First-principles data

According to LDA, cerium-doped ZrO2 in the polar Pca2_1 phase, Ce on 6.25% of cation sites ((001) film under +1% biaxial strain, one quasirandom Zr30Ce2O64 supercell, lowest of the unconstrained polarization-reversal paths found, 32 f.u. reversed) (remark: not checked against measurements) has a switching barrier of 31.0 meV per formula unit.
At the r²SCAN level, an O vacancy (charge +1; the missing O was bonded to 2 In and 1 Ga; nearest metals In at 1.8 Å, In at 2.1 Å, Ga at 2.3 Å, In at 3.0 Å and Ga at 3.4 Å) in amorphous In-Ga-Zn oxide (In:Ga:Zn = 3:2:1) (remark: not checked against measurements; a learned potential made the glass; it may ionize in a larger cell; this form is never the stable one in HSE06) shows a standard deviation of the whole ESR pattern from In, Ga and H hyperfine splittings of 451.8 mT, a standard deviation of the whole ESR pattern from In, Ga and H hyperfine splittings (without the nucleus that adds most) of 30.9 mT and a participation ratio of the spin (as a share of a cell of about 170 atoms) of 0.039.
According to r2SCAN+rVV10, trifluoroacetylacetone (enol) adsorbed on hydroxylated monoclinic ZrO2(-111), with 4.5 bridging OH per nm² (molecular adsorption, coverage 0.75 nm⁻²) (remark: at best metastable, as a reacted form is lower in r2SCAN+rVV10; a bond of the surface opens) has a shortest bond from adsorbate O to surface Zr of 2.23 Å, a shortest bond from adsorbate C to surface O of 1.41 Å, a largest change in C-C bond length on adsorption of 0.135 Å, a largest change in C-O bond length on adsorption of 0.119 Å and a largest change in O-H bond length on adsorption of 0.025 Å.
According to PBEsol ΔSCF on r2SCAN+rVV10 geometries, a surface Al atom (bonded to 6 Ni and 2 Al, and to Cl of the adsorbate; 0.2 Å above the adsorbate-free surface's top heavy atom; one of 2 alike) beside intact adsorbed InCl3 on bare NiAl (110) substrate (adsorption density 1.08 nm⁻²) (remark: its lab check passed, but had no case like this; its calibration, in a metal, may not carry over) has a core-level Al 2p3/2 binding energy (from the Fermi level, calibrated to one measured line) of 72.92 eV.
At the harmonic transition-state theory on RPBE//rev-vdW-DF2 level, the elementary step NH2NH* + * → NH2* + NH* on Ir(111) shows a log10 of the forward rate constant in s⁻¹ (200 °C) of 7.9, a log10 of the forward rate constant in s⁻¹ (300 °C) of 8.9, a log10 of the forward rate constant in s⁻¹ (400 °C) of 9.7 and a log10 of the backward rate constant in s⁻¹ (300 °C, per site at unit coverages) of -0.8.
At the r²SCAN level, interstitial oxygen in amorphous indium gallium oxide (In:Ga = 1:5) (peroxo species when q = 0, r(O–Ga) = 1.93, 2.01 Å and, for the partner atom, r(O′–Ga) = 1.94, 2.18 Å) (remark: a learned potential made the glass; not checked against measurements, and a related check on crystals missed; the RPA puts such levels lower in energy; one site in one model) shows a transition level below conduction band (0/-2) of 1.25 eV.
At the PBEsol level, randomly placed C atoms on Si sites in NiSi [Pnma] (6.2 per 100 lattice sites, or 12% of the Si sites) shows a shortest distance from C to the nearest C of 2.85 Å, a shortest distance from C to the nearest Si of 2.16 Å, a shortest distance from C to the nearest Ni of 1.86 Å, a shortest distance from Si to the nearest Si of 2.49 Å, a shortest distance from Si to the nearest Ni of 2.18 Å and a shortest distance from Ni to the nearest Ni of 2.34 Å.
At the DD-r2SCAN level, O on N's site next to interstitial O in β-Si3N4 [P63/m] (in its lowest form at each charge) (remark: not checked against measurements) shows a relaxation volume (charge -1, Fermi level at the valence band top) of 1.8 Å³, a relaxation volume (charge -1, Fermi level at the conduction band bottom) of -0.4 Å³, a slope of the formation energy with tensile biaxial strain in the (001) plane (charge -1, Fermi level at the valence band top) of -98 meV/%, a slope of the formation energy with tensile strain under uniaxial stress along [100] (charge -1, Fermi level at the valence band top, minimum over orientations) of -136 meV/% and a slope of the formation energy with tensile strain under uniaxial stress along [100] (charge -1, Fermi level at the valence band top, maximum over orientations) of 59 meV/%.
At the r²SCAN level, the recoil ejection of OH from the surface of non-crystalline SiO2 having 1.4 free OH groups per nm² of surface (whole OH group kicked along the outward surface normal, 1 O–Si bond to the surface, group's O atom 0.11 Å below the topmost atom, 1.45 nm² cell, 0 K) (remark: a learned potential made the glass) shows a length of its O-Si bond to the surface (before the kick) of 1.62 Å, a O-H bond length within the group (before the kick) of 0.96 Å, a total Bader charge of the group (before the kick) of -0.79 e, a Bader charge of the kicked O (before the kick) of -1.44 e and a mean Bader charge of the Si bonded to it (before the kick) of 3.21 e.
According to HSE06 + Boltzmann transport with a constant mean free path, La6Pd13Zn4 [Im-3m] (r2SCAN structure) (remark: the same calculation in r2SCAN missed its lab check) has an apparent carrier density from the size of the mean Hall coefficient at 295 K of 3.50 ×10²² cm⁻³ and a Hall mobility at 295 K per nm of mean free path of 0.653 cm²/(V s).
According to ωB97M-V/SMD//B3LYP-D4, Si–O bond cleavage in SiF3-OSi(OH)3 (a cluster model of SiO2) by aqueous F⁻ in the presence of NH4⁺ (3 extra explicit H2O, [preassociated etchant] = 1 M, associative mechanism) (remark: this method missed its lab check; in ωB97M-V/SMD it lies below a neighboring minimum, so is no barrier from that side) has a Gibbs energy of the third transition state relative to the separated reactants (2 H transfers, 25 °C) of -2.9 kJ/mol and a Gibbs energy of the fourth transition state relative to the separated reactants (H transfer, 25 °C) of -2.9 kJ/mol.
According to ωB97M-V//ωB97X-D3(BJ), the gas-phase dissociation MoCpH2⁺ (rearranged) → MoH2⁺ (rearranged) + Cp (remark: not checked against measurements) has a dissociation energy at 0 K of 3.85 eV.
At the DD-PBE0 on HSE06 geometries level, interstitial zirconium in diamond cubic silicon (charge 0, spin 1, about C3v symmetry, nucleus: Si with 4 Si at 2.31 to 2.49 Å and 1 Zr at 2.48 Å, 2.48 Å from the atom with the most spin) (remark: the ground state is unsure; not fully relaxed) shows a net spin on the atom (in its Voronoi cell) of 0.038 electrons.
At the transition-state theory on r2SCAN+rVV10 level, the reaction [C6H5S]* + MoO2Cl2 → Cl* + [C6H5S]MoO2Cl at a full inhibitor layer of benzenethiol (bound by PhSH + OH* → C6H5S* + H2O; 2.7 per nm²), less one molecule per cell, on amorphous Al2O3 with 7.2 OH per nm² (1.11 nm² cell, gas at 10 Pa) (remark: not checked against measurements; from a constrained structure, not a true saddle; one patch of a glass that a learned potential made; the slab has a lower form; the true top may be higher; with estimated vibrations) shows a Arrhenius activation energy of the reaction from the adsorbed state (400 °C) of 0.76 eV, a log10 of the prefactor of the reaction from the adsorbed state in s⁻¹ (400 °C) of 13.2, a log10 of the rate constant of the reaction from the adsorbed state in s⁻¹ (400 °C) of 7.5, a log10 of the reverse rate constant in s⁻¹ (400 °C) of 9.4 and a log10 of the reaction probability per collision (400 °C) of -0.9.
At the HISS level, O-site N in amorphous Ga-Zn mixed oxide ([Ga]:[Zn] = 1:1) (on O site, pre-defect bond distances to Ga/Zn/Zn = 1.80/1.85/1.96 Å, E_C − E_F = 0, w.r.t. ½N2 and ½O2) (remark: a learned potential made the glass; not checked against measurements, and a related check on crystals missed; one site in one model) shows a formation energy (charge +1) of 6.80 eV and a formation energy (charge -1) of 3.47 eV.
According to B2GP-PLYP-D3(BJ)//ωB97X-D3(BJ), F⁺ fragment ion production via e⁻ + TaF5(NH3) → TaF4(NH3) + F⁺ + 2e⁻ in the gas phase (remark: not checked against measurements) has a thermochemical threshold energy at 0 K of 23.74 eV.
According to rev-vdW-DF2, H2 adsorbed on Mo(110), with half a layer of O in threefold hollows (2×1) (coverage 0.89 per nm², intact) (remark: not checked against measurements) has an adsorption energy (negative if bound) of -0.04 eV.
According to detailed balance with unit sticking on r2SCAN+rVV10//rev-vdW-DF2, CH2CO adsorbed on Ru(0001) (remark: the same calculation in rev-vdW-DF2 missed its lab check on binding energies) has a log10 of the desorption rate constant in s⁻¹ (200 °C) of -6.6, a log10 of the desorption rate constant in s⁻¹ (300 °C) of -2.4 and a log10 of the desorption rate constant in s⁻¹ (400 °C) of 0.5.
At the r2SCAN+rVV10 level, a free-standing Hf0.5Zr0.5O2 slab (parent phase: antipolar orthorhombic Pbca, orientation: (100), cation layers: 4) (indexing cell: 10.0 × 5.2 × 5.1 Å, cation order: alternating Hf/Zr planes, adsorbates: none) (remark: not checked against measurements) shows a mean bond length of O bound to 2 cations (at the surface) of 1.98 Å, a mean Bader charge of O bound to 2 cations (at the surface) of -1.23 e, a mean bond length of O bound to 4 cations (at the surface) of 2.22 Å and a mean Bader charge of O bound to 4 cations (at the surface) of -1.37 e.
According to r2SCAN on r2SCAN+rVV10 geometries, a surface Al atom (bonded to 3 N, and to F of the adsorbate; 2.0 Å below the adsorbate-free surface's top heavy atom) beside reacted F2 (split into HF (with H from the slab, with no bond to the surface) and F (on Al)) on (3NH2 + NH3)/AlN(0001) with one adsorbate on each top-layer Al (adsorption density 1.00 nm⁻²) (remark: the slab has an unscreened polarization field; other products may be lower) has a Bader charge of Al (ground state) of 2.43 e and a Bader charge of Al (with the core hole, counting its charge) of 2.78 e.
According to LAK ΔSCF on r2SCAN geometries, an O atom (neighbours Zn at 1.96 Å (which has 4 O), In at 2.10 Å (5 O), Ga at 2.14 Å (5 O), In at 2.16 Å (6 O)) in amorphous multicomponent oxide with In, Ga and Zn cations in a mole ratio of 1:2:1 (quenched, defect-free, sample ID 2) (remark: not checked against measurements; a learned potential made the glass) has a core-level O 1s binding-energy shift (relative to its element's mean in the defect-free film) of -0.11 eV.
At the ωB97X-D3(BJ) level, gaseous SnBr2I⁺ (singlet, cation of: dibromoiodotin) shows a Hirshfeld charge on the Sn atom of 0.65 e, a Hirshfeld charge on each Br atom of 0.07 e and a Hirshfeld charge on the I atom of 0.21 e.
According to r²SCAN, Cr_Ga substitutional defect at a 90° Shockley partial with As core in gallium arsenide (GaAs) [F-43m] (Burgers vector 1/6⟨112⟩, line along ⟨110⟩, glide plane (111), core structure: glide set, with the double-period reconstruction, one defect per 16.0 Å of line) (remark: not checked against measurements) has a transition level above the bulk valence band (+1/0, in the bulk) of 0.17 eV and a transition level above the bulk valence band (0/-1, in the bulk) of 0.65 eV.
According to r2SCAN+rVV10, rutile TiO2 ((101) film strained 25% of the way to the lattice of MoO2, space group P1, the ideal rutile cell's axes) (remark: not checked against measurements; its symmetry isn't settled) has a lattice constant a of 4.590 Å, a lattice constant b of 4.650 Å, a lattice constant c of 2.943 Å, a volume per formula unit of 31.41 Å³ and a largest deviation of a cell angle from 90° of 0.7 degrees.